Crystal  Symmetry  System  Functional  Remark  Result
ordered Mg$_{0.2}$Cd$_{0.8}$S$_{0.6}$Te$_{0.3}$Se$_{0.1}$  Pm  -  PET-OMAD-S (machine-learned potential)  -  G$_{VRH}$ 15.29 GPa; Young's modulus (Voigt–Reuss–Hill average) 41.63 GPa; maximum phonon frequency at Γ (simulation cell) 307.9 1/cm; E$_{mix}$ (ref. MgCd$_4$S$_3$Se$_2$ and MgCd$_4$S$_3$Te$_2$, both R3m) 5.248 meV per atom; Hill-averaged Poisson ratio 0.361; v$_L$ (polycrystal) 3.811 km/s
intermetallic Zr$_2$VCo$_3$  P6$_3$/mmc  (10$\bar{1}$0) surface plane, 4.3 Å film  DFT-r2SCAN  doubtful  density of states within about 0.2 eV of the Fermi energy 1.114 states/eV per atom; spin polarization around the Fermi energy -25.20 %; largest on-site spin moment 1.674 μB
magnesium boron nitride (Mg$_3$BN$_3$)  P4/mmm  (110) surface plane, 8.7 Å film  DFT-HSE06  -  average nearest-neighbour interatomic distance 1.740 Å; geometric slab thickness excluding atomic radii 6.664 Å; shortest interatomic distance 1.339 Å
calcium palladium hydride (Ca$_2$PdH$_4$)  I4/mmm  -  HSEsol  -  calculated largest gap near E$_F$ 0.601 eV; calculated ε(lowest unoccupied) − ε(highest occupied) 0.601 eV
tantalum molybdenum vanadium carbide (Ta$_4$MoVC$_6$)  C2/m  -  DFT-r2SCAN  -  volume 10.7 A^3/atom
Ti7VCN7  R3m  -  DFT-HSE06  -  formation energy -1.65 eV atom⁻¹
ordered SnS$_{0.5}$Se$_{1.5}$  P$\bar{1}$  ultrathin sheet, 1 layer  PET-OMat-S+D3(BJ) (machine-learned potential)  -  cleaving energy 0.36 J/m^2
intermetallic IrRhCoCu  P3m1  -  PET-OMat-S (machine-learned potential)  -  elastic stiffness c44 67.48 GPa; Hill-averaged Poisson ratio 0.299; v$_L$ (polycrystal) 4.977 km/s; isotropic aggregate V$_S$ 2.664 km/s; Θ$_D$ (elastic) 375.4 K
intermetallic Zr$_3$Ni$_2$PdAl$_3$  P$\bar{6}$2m  -  LAK  -  formation energy -0.65 eV atom⁻¹
scandium aluminum germanide (Sc$_2$Al$_3$Ge$_2$)  C2/m  (100) surface plane, 9.6 Å film  HISS  -  calculated band gap E$_g$ 0.00 eV
calcium niobium boride (CaNbB$_4$)  P6/mmm  (11$\bar{2}$0) surface plane, 9.3 Å film  DFT-r2SCAN  -  work function Φ 3.52 eV
yttrium tungsten nitride (YWN$_3$)  P2$_1$/m  Sr$_{\mathrm{Y}}$ center, 1 in 8  AK13  -  calculated ε(lowest unoccupied) − ε(highest occupied) 0.000 eV
ordered In$_{0.75}$Al$_{0.25}$Sb  P3m1  (11$\bar{2}$0) surface plane, 11.3 Å film  DFT-PBEsol  -  calculated direct gap E$_g$,dir 0.963 eV
intermetallic La$_6$AuAg$_2$  P$\bar{3}$m1  (10$\bar{1}$1) surface plane, 8.5 Å film  DFT-PBEsol  -  surface energy σ 0.90 J/m^2
strontium zinc oxide (Sr$_2$ZnO$_3$)  Immm  neutral V$_{\mathrm{O}}$ center (next to 2 Zn), 30-atom cell  DFT-r2SCAN  -  calculated largest gap near E$_F$ 0.835 eV; calculated ε(lowest unoccupied) − ε(highest occupied) 0.115 eV
Ba3YHf2O9  P-3m1  -  MACE-MPA-0 (machine-learned potential)  -  formation energy -3.32 eV atom⁻¹